YGe3 (Cmcm, No. 63); GGA-PBEsol; modulus of rigidity (G) 57 GPa; Young's modulus 139 GPa